Formula	Symmetry	System	Functional	Remark	Result
Ru atom inserted into amorphous TeO₂	-	ensemble mean over amorphous models, lowest-energy site in each	r2SCAN+rVV10 on r2SCAN geometries	not checked against measurements; a learned potential made the glass	transition level above valence band (+4/+3) 1.06 eV; transition level above valence band (+3/+1) 1.24 eV; transition level above valence band (+1/0) 1.88 eV; transition level above valence band (0/-1) 2.06 eV
gaseous Mo(vtms)(CO)5	-	name: pentacarbonyl(vinyltrimethylsilane)molybdenum	G0W0@ωB97X-D3(BJ)//ωB97X-D3(BJ)	not checked against measurements	binding energy of occupied level 7 (counted from the highest, with levels of like energy grouped) 13.7 eV; binding energy of occupied level 8 (counted from the highest, with levels of like energy grouped) 13.7 eV; binding energy of occupied level 9 (counted from the highest, with levels of like energy grouped) 13.8 eV; binding energy of occupied level 10 (counted from the highest, with levels of like energy grouped) 14.4 eV; binding energy of occupied level 11 (counted from the highest, with levels of like energy grouped) 14.5 eV; binding energy of occupied level 12 (counted from the highest, with levels of like energy grouped) 14.6 eV
N₂H₄(ad) → NH₂NH(ad) + H(ad) on Mo(110) with toluene precoverage 1.1 nm⁻²	-	slab cell with a surface area of 1.75 nm²	harmonic transition-state theory on rev-vdW-DF2	this method missed its lab check on clean surfaces' barriers	log10 of the forward rate constant in s⁻¹ (200 °C) 9.1; log10 of the forward rate constant in s⁻¹ (300 °C) 9.8; log10 of the forward rate constant in s⁻¹ (400 °C) 10.3; log10 of the backward rate constant in s⁻¹ (300 °C, per site at unit coverages) -2.7
one Br atom on free-standing graphene with a divacancy whose 4 rim atoms are replaced by N and O in turn	-	atom at the site where it lands	HSE06-D3(BJ) on r2SCAN+rVV10 geometries	-	net spin moment 1 μB
hexagonal La2O3	P-3m1	Sn on La's site, charge 0, spin 1/2, about C3v symmetry, nucleus: La with 7 O at 2.40 to 2.74 Å, 5.63 Å from the atom with the most spin, mean of 3 alike	DD-PBE0 on HSE06 geometries	this charge is never the stable one; the isotropic part lacks core polarization	isotropic ¹³⁹La hyperfine coupling a 14.2 MHz; axial ¹³⁹La hyperfine coupling b (A∥ = a + 2b) 1.52 MHz
non-crystalline In–Ga–Zn oxide with [In]:[Ga]:[Zn] = 3:1:1	-	In atom (bonded to 6 O; 3.73 Å from the defect) at an O vacancy holding two H (charge +2; as one H on metal and a hydroxyl; the missing O was bonded to 4 In; nearest metals In at 2.1 Å, In at 2.5 Å, In at 2.6 Å, In at 3.1 Å and In at 3.7 Å)	LAK on r2SCAN geometries	such values missed their lab check, which had only other elements; a learned potential made the glass	quadrupole coupling C_Q of ¹¹⁵In -188 MHz
alpha-Al2O3	R-3c	Mg on Al's site next to Zr on Al's site, charge +1, spin 1/2, about C1 symmetry	HSE06 hybrid DFT	-	net spin on all the Al atoms -0.02 electrons; net spin on all the Mg atoms 0.01 electrons; net spin on all the O atoms 1.02 electrons; net spin on all the Zr atoms 0.00 electrons
amorphous In-Ga-O with In:Ga = 1:5	-	O atom (neighbours Ga at 1.87 Å (which has 3 O), Ga at 1.89 Å (5 O), In at 2.03 Å (5 O); 2.7 Å from the defect) at an O vacancy holding two H (charge 0; as two H on metals; the missing O was bonded to 3 Ga; nearest metals Ga at 1.9 Å, Ga at 1.9 Å, Ga at 2.1 Å, Ga at 3.1 Å and Ga at 3.6 Å)	r2SCAN ΔSCF	not checked against measurements; a learned potential made the glass	core-level O 1s binding-energy shift (relative to its element's mean in the defect-free film) -0.41 eV
amorphous In-Zn-O with In:Zn = 1:2	-	Zn atom (bonded to 4 O at 1.98 to 2.04 Å) (the higher in coupling of 2 such), no defects, quench #7	r2SCAN with semicore states	such values missed their lab check; a learned potential made the glass	quadrupole coupling C_Q of ⁶⁷Zn -10.2 MHz
Mo₃Si	No. 223	Cr₃Si prototype, [100] tensile loading, all other stresses zero	RPBE	past the first instability in r2SCAN	true tensile stress (at 20% tensile strain) 34.4 GPa; true tensile stress (at 22.5% tensile strain) 35.2 GPa; true tensile stress (at 25% tensile strain) 35.7 GPa; true tensile stress (at 27.5% tensile strain) 36.0 GPa; true tensile stress (at 30% tensile strain) 36.1 GPa; true tensile stress (at 32.5% tensile strain) 36.2 GPa
RhAl	No. 221	Zr_Al center	RPBE on r2SCAN geometries	not checked against measurements	solution energy (against bulk Zr and bulk Al) 0.92 eV
amorphous In-Ga-O with In:Ga = 1:2	-	O atom (bonded to 3 Ga at 1.86 to 2.03 Å), no defects, quench #5	r2SCAN with semicore states	such values missed their lab check; a learned potential made the glass	quadrupole coupling C_Q of ¹⁷O 5.76 MHz
•N≡Ga3 dangling bond with an added H, near the interface of HfO₂ on GaN(0001)	-	at a depth of 1.3 Å in GaN, measured from interface 2 between its N face (0001̄) and HfO₂	r2SCAN meta-GGA	one site in one model; this method missed its lab check	N-H bond length (charge state 0) 1.025 Å; harmonic N-H stretch wavenumber (charge state 0) 3300 cm-1; anharmonic N-H stretch wavenumber (charge state 0) 3097 cm-1; harmonic N-D stretch wavenumber (charge state 0) 2411 cm-1; anharmonic N-D stretch wavenumber (charge state 0) 2303 cm-1
α-AlF₃(011̄2) with one extra AlF₃ formula unit	-	reaction Al(THF)* + THF(g) → Al(THF)2* at the added Al atom (originally bonded to 5 F), 1.92 nm² slab cell	RPBE//r2SCAN+rVV10	not checked against measurements; a state may be metastable	reaction energy of the ligand's uptake -0.82 eV
Hf₀.₅Zr₀.₅O₂:Ca,Ta (6.25 and 12.5 cat%, respectively) in the monoclinic P21/c phase	-	zero external stress, random alloy modelled by one Hf₁₃Zr₁₃Ta₄Ca₂O₆₄ SQS	r2SCAN+rVV10	not checked against measurements	mean optical permittivity 4.77
reaction Ru(EtCp)(dmpd)* + O* → Ru(EtCp)* + CH3C(CH2)CHC(CH3)CH2O* on Ru(0001) precovered with 7.5 O per nm²	-	1.59 nm² cell, dmpd: 2,4-dimethylpentadienyl	RPBE//rev-vdW-DF2	the barrier may be too low, as DFT didn't follow the whole path; the path may rise further; only an estimate, as no saddle converged	activation barrier from the separately adsorbed reactants 3.14 eV